First-principles data

## Y2AgGe3 [Fmmm, orthorhombic]
r2SCAN results
average Bader charge of Y: 1.66 e
average Bader charge of Ag: -0.79 e
average Bader charge of Ge: -0.84 e

## Hf4Bi3S [Pmmn, orthorhombic]
r²SCAN+rVV10 results
average Bader charge of Hf: 1.07 e
average Bader charge of Bi: -0.95 e
average Bader charge of S: -1.44 e

## Na3Al(HPO4)(PO4)(OH) [C2/m, monoclinic]
r2SCAN results
average Bader charge of Na: 0.89 e
average Bader charge of Al: 2.61 e
average Bader charge of H: 0.63 e
average Bader charge of P: 3.88 e
average Bader charge of O: -1.59 e

## Co2Ni2Pt5 [C2/m]
r2SCAN results
average Bader charge of Co: 0.62 e
average Bader charge of Ni: 0.38 e
average Bader charge of Pt: -0.40 e

## BaSr8Au4 [C2/m, monoclinic]
r2SCAN results
average Bader charge of Ba: 0.26 e
average Bader charge of Sr: 1.04 e
average Bader charge of Au: -2.15 e

## Sn3S [Pmm2, orthorhombic]
r²SCAN+rVV10 results
average Bader charge of Sn: 0.34 e
average Bader charge of S: -1.02 e

## Ti3GeN [Cmcm, orthorhombic]
r2SCAN results
average Bader charge of Ti: 1.24 e
average Bader charge of Ge: -1.81 e
average Bader charge of N: -1.92 e

## Zr3CoNiPtAl3 [P-6]
r2SCAN results
average Bader charge of Zr: 1.55 e
average Bader charge of Co: -1.99 e
average Bader charge of Ni: -3.01 e
average Bader charge of Pt: -2.82 e
average Bader charge of Al: 1.06 e

## Mg6PdIn2 [P-62m, hexagonal]
r2SCAN results
average Bader charge of Mg: 1.43 e
average Bader charge of Pd: -3.76 e
average Bader charge of In: -2.40 e

## α-iron(III) oxyhydroxide
r²SCAN+U results
average Bader charge of Fe: 1.94 e
average Bader charge of O: -1.28 e
average Bader charge of H: 0.62 e

## high-temperature clinoenstatite (magnesium metasilicate) [C2/c, monoclinic]
r2SCAN results
average Bader charge of Mg: 1.77 e
average Bader charge of Si: 3.33 e
average Bader charge of O: -1.70 e

## TiVC [P3m1]
r2SCAN results
average Bader charge of Ti: 1.28 e
average Bader charge of V: 0.62 e
average Bader charge of C: -1.90 e

## TaNb2Ir [P4_2/mmc, tetragonal]
r2SCAN results
average Bader charge of Ta: 0.72 e
average Bader charge of Nb: 0.78 e
average Bader charge of Ir: -2.29 e

## CuI3 [P-1, triclinic]
r²SCAN+rVV10 results
average Bader charge of Cu: 0.53 e
average Bader charge of I: -0.18 e

## CaFe2Si2B [P4/mmm, tetragonal]
r2SCAN results
average Bader charge of Ca: 1.36 e
average Bader charge of Fe: 0.02 e
average Bader charge of Si: -0.40 e
average Bader charge of B: -0.61 e

## HgIn2Se3S [P1]
r²SCAN+rVV10 results
average Bader charge of Hg: 0.44 e
average Bader charge of In: 1.17 e
average Bader charge of Se: -0.65 e
average Bader charge of S: -0.82 e

## MgMn2Au4Al [P4/mmm, tetragonal]
r2SCAN results
average Bader charge of Mg: 1.63 e
average Bader charge of Mn: 0.95 e
average Bader charge of Au: -1.32 e
average Bader charge of Al: 1.76 e

## calcite-type scandium orthoborate
r2SCAN results
average Bader charge of Sc: 2.19 e
average Bader charge of B: 2.42 e
average Bader charge of O: -1.54 e

## K2Am2Ti3O10 [Fmm2, orthorhombic]
r2SCAN results
average Bader charge of K: 0.84 e
average Bader charge of Am: 2.12 e
average Bader charge of Ti: 2.30 e
average Bader charge of O: -1.28 e

## BaLa2ZnS5 [I4/mcm, tetragonal]
r2SCAN results
average Bader charge of Ba: 1.54 e
average Bader charge of La: 1.91 e
average Bader charge of Zn: 0.94 e
average Bader charge of S: -1.26 e

## TiCo6As4 [P-6m2, hexagonal]
r2SCAN results
average Bader charge of Ti: 1.45 e
average Bader charge of Co: 0.10 e
average Bader charge of As: -0.52 e

## Ba5Sb3Cl [P63/mcm]
r²SCAN+rVV10 results
average Bader charge of Ba: 1.28 e
average Bader charge of Sb: -1.85 e
average Bader charge of Cl: -0.87 e

## Mn3Al2Si3 [P-1, triclinic]
r2SCAN results
average Bader charge of Mn: -0.65 e
average Bader charge of Al: 1.72 e
average Bader charge of Si: -0.49 e

## BaAg2In6 [P4/mmm, tetragonal]
r2SCAN results
average Bader charge of Ba: 1.28 e
average Bader charge of Ag: -0.50 e
average Bader charge of In: -0.05 e